Simulation summary

Pb3SnTeSSe2 [C2/m] by PBEsol => formation enthalpy -0.45 eV per atom
monoclinic La2YIn3S6 [C2/m] by PBEsol => formation enthalpy -1.41 eV per atom
orthorhombic TiCo6Al6 [Immm] by PET-OMat-S (machine-learned potential) => formation enthalpy -0.40 eV per atom
CaTiIrAl [P-42m] by PBEsol => formation enthalpy -0.35 eV per atom
cubic Zr12In2SnBi [Fm-3] by PET-MAD-S 1.6 (machine-learned potential) => formation enthalpy -0.34 eV per atom
cubic Zr4B3C [Pm-3m] by PET-OMAD-S (machine-learned potential) => formation enthalpy -0.50 eV per atom
trigonal Sn2CdBr6 [P-31m] by HSE06 (remark: doubtful: it includes the strain energy of another functional's geometry) => formation enthalpy -0.89 eV per atom
tetragonal FeCu3 [I4/mmm] by PBEsol => formation enthalpy 0.16 eV per atom
CoNi4 [I4/mmm] by SevenNet-l3i5 (machine-learned potential) => formation enthalpy -0.01 eV per atom
orthorhombic CIN [Pmmn] by vdW-DF3-opt1 => formation enthalpy 0.41 eV per atom; vs experiment: CIN (R3m): formation enthalpy 38.3 kcal/mol, or 0.554 eV/atom (298 K, alkaline hydrolysis calorimetry)
triclinic Zr2Ti2Fe2As3 [P1] by r2SCAN+rVV10 (remark: doubtful: it includes the strain energy of another functional's geometry) => formation enthalpy -0.72 eV per atom
tetragonal Fe4Ga3Ge [P4/mmm] by TM (remark: doubtful: it includes the strain energy of another functional's geometry) => formation enthalpy -0.14 eV per atom
tetragonal Fe5Ge7 [I4mm] by LDA (remark: doubtful: it includes the strain energy of another functional's geometry) => formation enthalpy -0.15 eV per atom
orthorhombic SiBi3O7 [C2221] by MACE-MPA-0 (machine-learned potential) => formation enthalpy -1.64 eV per atom
trigonal AlB2P2Sb [P3m1] by vdW-DF3-opt1 => formation enthalpy -0.02 eV per atom
hexagonal Hf6Sn2As [P-62m] by MS-B86bl (remark: doubtful: it includes the strain energy of another functional's geometry) => formation enthalpy -0.57 eV per atom
BaGeS2O8 [R-3m] by MACE-MPA-0 (machine-learned potential) => formation enthalpy -1.89 eV per atom
tetragonal RuCu4Al2 [I4mm] by BEEF-vdW => formation enthalpy 0.08 eV per atom
monoclinic Ni6Ga2In [C2/m] by r2SCAN+rVV10 (remark: doubtful: it includes the strain energy of another functional's geometry) => formation enthalpy -0.13 eV per atom
CdHgZn2Te4 [Aem2], Cm order with 62% unlike pairs by HSE06 => formation enthalpy -0.52 eV per atom
NiAu3InBi [P3m1] by LDA (remark: doubtful: it includes the strain energy of another functional's geometry) => formation enthalpy 0.13 eV per atom
CoAu3Sn4 [P-3m1] by PBEsol => formation enthalpy -0.19 eV per atom
Hf4FeZn [P4/mmm] by r²SCAN (remark: doubtful: it includes the strain energy of another functional's geometry) => formation enthalpy -0.10 eV per atom
rhombohedral CuTeAsSe [R3m] by r2SCAN+D3(BJ) (remark: doubtful: it includes the strain energy of another functional's geometry) => formation enthalpy 0.02 eV per atom
cubic RbKZnTe [F-43m] by AM05 => formation enthalpy -0.44 eV per atom
Fe7AlN2 [P4/mmm] by PET-OMat-S (machine-learned potential) => formation enthalpy -0.17 eV per atom
inverse perovskite Ti3InN by PET-OMat-S+D3(BJ) (machine-learned potential) => formation enthalpy -0.97 eV per atom
monoclinic La6As2P3Te [C2/m] by HSE06 => formation enthalpy -1.84 eV per atom
TaSe2 [P21/c] by HSE06 (remark: doubtful: it includes the strain energy of another functional's geometry) => formation enthalpy -0.74 eV per atom
trigonal CaCd2AsSb [P3m1] by PBEsol => formation enthalpy -0.51 eV per atom
LaAgS [P4/nmm] by MACE-MPA-0 (machine-learned potential) => formation enthalpy -1.05 eV per atom
orthorhombic BaPbSn2O6 [Amm2] by r²SCAN => formation enthalpy -2.05 eV per atom